Computed values

We ran RPBE//r²SCAN+rVV10 on the reaction O-TaCl4* + AlHMe2 → O-TaHCl3* + AlMe2Cl (ligand swap with a co-reactant; following O-H* + TaCl5 → O-TaCl4* + HCl; the grafted Ta is bonded to one O and one OH of the surface) on α-cristobalite SiO2(101) with 4.9 single silanols per nm² (1.63 nm² cell) (remark: not checked against measurements; the saddle may be that of another motion) and found that its ΔE‡ (largest minimum-to-saddle-point energy rise) is 0.41 eV, its apparent activation energy (TS relative to the separated reactants) is -0.25 eV, its backward barrier from the adsorbed products is 0.71 eV and its overall barrier height, largest energy difference between any state and a later, higher one, counting desorption is 0.53 eV.